First-principles data

crystal  symmetry  case  theory  remark  theoretical energy gap [eV]  expt.
CoRuCuAl2  P4mm  shear strain of +5.4% between the [001] and [100] directions  DFT (PBEsol)  -  0.0  -
Rb2TlAs  Amm2  same cell size and shape as Cs2TlAs  r2SCAN meta-GGA  -  0.4  -
Ga4AlP2As3  Imm2  -1.2% biaxial strain in the (010) plane  HSE06 hybrid DFT  -  1.9  -
Mn2SnAl  P4/mmm  -  PBEsol+DMFT  -  0.0  -
CaNbVO6  Cm  +3% shear strain between [010] and [100]  HSE06 hybrid DFT  -  4.0  -
Fe3Co4Sn2  P-3m1  on the lattice of Fe3Co4Ge2  HISS  -  0.0  -
Cr4Al11  P-1  under 4 GPa pressure  DFT (PBEsol)  -  0.0  -
ordered In0.4Ga0.6P  Cm  same cell size and shape as In2Ga3As5  vdW-DF2  -  0.0  In0.4Ga0.6P (alloy, F-43m): optical gap = 1.85 eV (approximate, 3.5-4 nm film made by ion implantation on GaP(111), optical absorption)
CI4  I-42m  -  HSE06+D3  -  2.2  -
C3BrN  P21/m  under 3 GPa pressure  HLE16  -  3.8  -
ordered CaI1.5Br0.5  P-3m1  -  HSE06 hybrid DFT  -  3.6  -
ordered CuBS0.5Se1.5  P1  -  HSEsol  -  2.3  -
CaAg2SnSe4  I-42m  -  HSE06 hybrid DFT  -  1.6  -
AlPb2TaO6  I4/m  at 6 GPa  ωB97X  -  9.1  -
PtN2O2  R-3m  +2.4% uniaxial deformation along [1-100]  TASK  -  1.9  -
BaSrScFeO6  F-43m  -  WC  -  0.1  -
PdSiTe  Pca21  (100) in-plane biaxial strain of +2%  HSE06 hybrid DFT  -  0.0  -
NbP2  C2/m  -  r2SCAN+rVV10  -  0.0  -
Sr3MgFe2O9  P-3m1  -  PBEsol+DMFT  -  1.5  -
Cs2SrSnGeTe4  Cm  same cell size and shape as Cs2SrSnGeSe4  HSE06 hybrid DFT  -  1.3  -
Mo8Al  C2/m  -  r2SCAN meta-GGA  -  0.0  -
Hf3AgCu2Zn3  P-62m  -  optB88-vdW  -  0.0  -
C10H5Cl2NO2  P-1  -  GW (G₀W₀@r2SCAN)  -  5.2  -
VFeIrNi  Pmmm  (001) in-plane biaxial strain of -1%  PBEsol+SOC  doubtful  0.0  -